- alpha-quartz silica, (F(O) + H(i)) complex, charge +1, spin 1/2, about C1 symmetry: PBEsol on HSE06 geometries (remark: this charge is never the stable one) net spin on all the F atoms 0.00 electrons, net spin on all the H atoms 0.70 electrons, net spin on all the O atoms 0.27 electrons, net spin on all the Si atoms 0.03 electrons
- SiH3OC(CF3)(CHC(CF3)(O)) on Ir(111): RPBE//rev-vdW-DF2 (remark: the same calculation in rev-vdW-DF2 missed its lab check; some starts fell apart, so it may be short-lived) adsorption energy (negative if bound) 0.12 eV, formation energy (against H2O(g), CH4(g), SiH4(g), HF(g) and H2(g)) 11.44 eV
- gas-phase reaction [VBr4]2 → 2 VBr4: r²SCAN-D4//PBE0-D3(BJ) (remark: not checked against measurements; a ground state's spin is unsure; the dimer is a loose pair) dissociation enthalpy at 298 K 9.6 kJ/mol
- SiH4/F-covered AlN(0001), 3 F per 4 top Al, coverage 1.00 per nm², intact: ωB97M-V//r²SCAN+rVV10 (remark: not checked against measurements; the slab has an unscreened polarization field; a bond of the surface opens) adsorption energy (negative if bound) -0.72 eV
- clean silicon (001) surface with a 2×1 reconstruction, reaction SnH4(g) → SnH3* + H* (dissociative adsorption) at neighbouring atoms of two dimers in one row (bare Si and bare Si), 2.36 nm² cell: transition-state theory on rev-vdW-DF2//r²SCAN+rVV10 (remark: r2SCAN+rVV10 missed its lab check on barriers; a barrierless path may exist; a state with two lone dangling bonds may have a lower, spin-polarized form) log10 of the rate of crossing the barrier in s⁻¹ (from the gas at 1 Torr, per free site, 1000 °C) 4.3, log10 of the rate constant of crossing the barrier in s⁻¹ (from the adsorbed state, 400 °C) 11.4, log10 of the rate constant of crossing the barrier in s⁻¹ (from the adsorbed state, 600 °C) 11.6, log10 of the rate constant of crossing the barrier in s⁻¹ (from the adsorbed state, 800 °C) 11.6, log10 of the rate constant of crossing the barrier in s⁻¹ (from the adsorbed state, 1000 °C) 11.7
- amorphous multicomponent oxide with In, Ga and Zn cations in a mole ratio of 2:2:1, In atom (bonded to 6 O; 2.73 Å from the defect) at interstitial H (charge +1; as a hydroxyl; nearest metals In at 2.3 Å, Ga at 2.6 Å, In at 2.6 Å, In at 2.7 Å and Ga at 2.9 Å): r2SCAN (remark: not checked against measurements; a learned potential made the glass; without the cell's charged background, about 0.2 eV higher per unit of positive charge; with the core hole its sign may differ) initial-state In 1s binding-energy shift (relative to its element's mean in the defect-free film) -0.02 eV, initial-state In 1s binding-energy shift (relative to the same atom without the defect) -0.24 eV
- amorphous In-Ga-Zn oxide (In:Ga:Zn = 2:1:1), O atom (bonded to 4 In; 2.41 Å from the defect) at an O vacancy holding two H (charge +2; as one H on metal and a hydroxyl; the missing O was bonded to 3 In; nearest metals In at 1.9 Å, In at 2.1 Å, In at 2.3 Å, In at 3.1 Å and Ga at 3.3 Å): r2SCAN (remark: not checked against measurements; a learned potential made the glass; without the cell's charged background, about 0.2 eV higher per unit of positive charge; with the core hole its sign may differ) initial-state O 1s binding-energy shift (relative to its element's mean in the defect-free film) 0.46 eV, initial-state O 1s binding-energy shift (relative to the same atom without the defect) 0.77 eV
- AlH(CH2CHCH2)(ads) → Al(CH2CHCH2)(ads) + H(ads) on IrAl(110) with mixed Al/Ir termination: r²SCAN+rVV10//rev-vdW-DF2 (remark: this method puts whole depositions too far uphill) reaction energy (each species adsorbed separately) -0.13 eV
- rock-salt Al0.67Sc0.33N doped with 12.5 at.% B (cation basis), stress-free, one quasi-random Al26Sc16B6N48 cell: HSE06 on r²SCAN+rVV10 geometries (remark: this method missed its lab check) calculated band gap (counting any defect levels) 2.9 eV
- AlAs (aluminum arsenide), point defect Ta(Al), neutral, 2 unpaired electrons: PBEsol (partly with r²SCAN force constants) + T-matrix (remark: not checked against measurements; leaves out scattering by the defect's spin or reorientation) resonant phonon-scattering frequency 1.6 THz
- 4H-silicon carbide, point defect Ti(i), 4H polytype, charge +2, spin 1, about C3v symmetry, nucleus: Si with 4 C at 1.78 to 2.05 Å and 1 Ti at 2.22 Å, 2.22 Å from the atom with the most spin, mean of 3 alike: r²SCAN on HSE06 geometries (remark: the isotropic part lacks core polarization) isotropic ²⁹Si hyperfine coupling a -2.43 MHz, axial ²⁹Si hyperfine coupling b (A∥ = a + 2b) -3.63 MHz
- SiMe3(NEt2) adsorbed on TiN(111), with a full layer of O in the places of the next N, coverage 1.08 per nm², intact: vdW-DF2 (remark: an idealized termination; a bond of the surface opens) shortest bond from adsorbate N to surface Ti 2.21 Å
- perovskite-phase CaTiO3 with Y occupying 1 of the Ca sites and Al occupying 1 of the Ti sites in 8 formula units, one quasi-random cell, stress-free: HSE06 on r²SCAN+rVV10 geometries (remark: not checked against measurements) energy relative to 0.875 perovskite CaTiO3 + 0.125 perovskite YAlO3 23.5 meV per formula unit
- layered hexagonal AlN alloyed with Lu (8.33% of the cation sublattice), flat layers imposed, clamped to the wurtzite phase's (0001) plane at 0% biaxial strain, one quasi-random Al44Lu4N48 cell: r²SCAN+rVV10 effective coordination number of Al 3.5, mean bond length of Al 1.829 Å, effective coordination number of Lu 4.4, mean bond length of Lu 2.097 Å, effective coordination number of N 3.4, mean bond length of N 1.837 Å
- SiBrN(CH3)2 adsorbed on Si-terminated C54-TiSi2(111): rev-vdW-DF2 shortest bond from adsorbate N to surface Si 2.06 Å, shortest bond from adsorbate Si to surface Ti 2.43 Å, shortest bond from adsorbate Si to surface Si 2.49 Å, C-N bond length within the adsorbate 1.48 Å, N-Si bond length within the adsorbate 1.86 Å, Si-Br bond length within the adsorbate 2.27 Å
- wurtzite GaN [P63mc], O on N's site next to a vacancy of Ga, charge -2: r2SCAN (remark: such values missed their lab check) initial-state N 1s binding-energy shift from the perfect crystal (mean over 3 atoms 2.7 Å from the defect's centre) -2.21 eV, initial-state N 1s binding-energy shift from the perfect crystal (mean over 2 atoms 3.7 Å from the defect's centre) -0.49 eV, initial-state N 1s binding-energy shift from the perfect crystal (mean over 2 atoms 3.9 Å from the defect's centre) -0.53 eV
- adsorbed Nb(CH3)3Cl2 on Si-terminated NbSi2(10-12): rev-vdW-DF2 (remark: this method missed its lab check on binding energies) harmonic free energy of adsorption at 10 Pa (200 °C) 0.02 eV, harmonic free energy of adsorption at 10 Pa (300 °C) 0.37 eV, harmonic free energy of adsorption at 10 Pa (400 °C) 0.72 eV
- gas-phase reaction Sn(tBu)(NMe2)3 + H2O → Sn(tBu)(NMe2)2(OH) + HNMe2: PBE0-D3(BJ) (remark: not checked against measurements) reaction enthalpy at 298 K -29.4 kJ/mol, reaction entropy at 298 K and 1 bar 35 J/(mol K)
- bare Mo(110), Mo(CO)6 adsorbed on a full inhibitor layer of pyridine (bound by pyridine → C5H4N* + ½ H2; 4.6 per nm²), less one molecule per cell,, 1.54 nm² cell, gas at 10 Pa: transition-state theory on rev-vdW-DF2//r²SCAN+rVV10 (remark: not checked against measurements; it binds more strongly between the inhibitors; with estimated vibrations) log10 of the equilibrium fractional coverage by the intact molecule, ignoring reactions (250 °C) -10.0
- disordered RuO2 layer on Ru(0001), with 3.8 OH per nm² (a model of ruthenium's native oxide), full inhibitor layer of aniline (bound by aniline + OH* → C6H6N* + H2O), 1.57 nm² cell, 3.8 molecules per nm²: rev-vdW-DF2//r²SCAN+rVV10 (remark: r2SCAN+rVV10 missed its lab check on layers' densities and losses; its electronic state is in doubt; one patch of a glass that a learned potential made; sensitive to the site; the layer with a gap isn't in its best packing) reaction energy of putting back the most weakly held molecule -0.62 eV
- In_2 cluster adsorbed on Al(111), lowest form found, unreacted with the surface: RPBE (remark: the same calculation in r2SCAN+rVV10 missed its lab check) binding energy per atom against isolated adatoms (positive if bound) 0.05 eV, energy to detach one atom as an isolated adatom 0.10 eV, binding energy per atom against free atoms (positive if bound) 1.97 eV
- CaF2 (calcium fluoride) [No. 225], point defect As(Ca): DD-RSH-CAM (remark: a charge may not be stable) emission width at 300 K (hole capture at charge 0) 1.03 eV
- aqueous [WO2Cl(OH)3]²⁻, distorted octahedral, singlet: B3LYP-D4/C-PCM with no outer waters O-H bond length of the most positive H 0.969 Å, zero-point energy 120.1 kJ/mol, coordination number of W 6
- Co(0001) with an adlayer of B atoms, 0.85 nm² cell: r²SCAN+rVV10//rev-vdW-DF2 (remark: not checked against measurements; lies above a mixture of thinner and denser layers in rev-vdW-DF2; its magnetic state may differ from rev-vdW-DF2's) mean formation energy per adsorbate (4.7 per nm², against BH3(g) and H2(g)) -0.72 eV, mean formation energy per adsorbate (7.1 per nm², against BH3(g) and H2(g)) -0.97 eV
- substitutional N at the Co site 0.1 Å below the Co/Si-terminated CoSi(100) surface, N relaxes off the site: RPBE on rescaled rev-vdW-DF2 geometries (remark: the same calculation in rev-vdW-DF2 missed its lab check on pure metals) segregation energy (from the like site 4.3 Å deep, negative if this site is favored) -2.87 eV
- the gas-phase ion-pair formation e⁻ + RhCp(SMe2) → Rh(SMe2)⁺ + Cp⁻ + e⁻: r²SCAN-D4//ωB97X-D3(BJ) (remark: not checked against measurements; a ground state's spin is unsure) thermochemical threshold energy at 0 K 7.78 eV
- bare tungsten(110), reaction HfCp(NMe2)3 → Hf(C5H5)(NMe2)2* + NMe2* (HfCp(NMe2)3 = (cyclopentadienyl)tris(dimethylamido)hafnium) at a full inhibitor layer of 1-hexyne (bound by BuCCH → C6H9* + ½ H2; 5.4 per nm²), less one molecule per cell,, 1.48 nm² cell, gas at 10 Pa: transition-state theory on optB88-vdW//r²SCAN+rVV10 (remark: not checked against measurements; from a constrained structure, not a true saddle; the final products' energy is unknown; with estimated vibrations) log10 of the net rate per site in s⁻¹, ignoring competing reactions (150 °C) -69.8, log10 of the net rate per site in s⁻¹, ignoring competing reactions (250 °C) -57.9, log10 of the net rate per site in s⁻¹, ignoring competing reactions (350 °C) -49.7
- one Ca atom on free-standing monolayer 1H-MoS2 with a vacancy of one Mo and three of its S neighbours (cut from the upper face): HSE06+rVV10 on r²SCAN+rVV10 geometries (remark: not checked against measurements; leaving the opening costs more) barrier to pass through the sheet from where it lands (from above) 1.11 eV, barrier to pass through the sheet from where it lands (from below) 1.11 eV
- nitrogen-doped polar orthorhombic HfO2 (space group Pca2_1), N on 6.25% of anion sites, compensating V_O on 3.12% of O sites, stress-free, Hf32O58N4 cell, uniform polarization reversal with the polar and spacer layers swapping roles: PBEsol (remark: the same calculation in r2SCAN+rVV10 missed its lab check; real films switch at far lower fields) intrinsic coercive field from the path's steepest slope (forward) 8.9 MV/cm, intrinsic coercive field from the path's steepest slope (backward) 7.1 MV/cm
- gas-phase reaction MoOF4 + SiH(NH2)3 → MoH(OSi(NH2)3)F4, second reactant: a molecular model of a hydride on nitride; surface modeled: silicon nitride: transition-state theory with Eckart tunneling on r²SCAN-D4//ωB97X-D3(BJ) (remark: not checked against measurements; another of the model's groups binds in the highest saddle, which may lie too low) log10 of the rate constant in cm³ molecule⁻¹ s⁻¹ (100 °C, high-pressure limit) -23.1, log10 of the rate constant in cm³ molecule⁻¹ s⁻¹ (200 °C, high-pressure limit) -21.6, log10 of the rate constant in cm³ molecule⁻¹ s⁻¹ (300 °C, high-pressure limit) -20.6, log10 of the rate constant in cm³ molecule⁻¹ s⁻¹ (400 °C, high-pressure limit) -19.9
- the hcp Ru(0001) / 3.5 O atoms per nm² / hcp Ru(0001) junction, listed from the bottom up, close-packed rows parallel: LAK + Landauer transport (remark: the same calculation in r2SCAN missed its lab check on sharp joins of pure metals; an idealized interface) specific resistance 0.195 fΩ m², mean electron reflection probability 25.0 %, Landauer conductance per area 1.281 ×10¹⁵ S/m²
- bond scission of adsorbed CH3CHC(CH)CHCHCH that gives CHCHCHCCH* and CH3CH* on the Si-terminated (111) surface of CoSi2: r²SCAN+rVV10//rev-vdW-DF2 (remark: not checked against measurements) reaction energy (each species adsorbed separately) -0.05 eV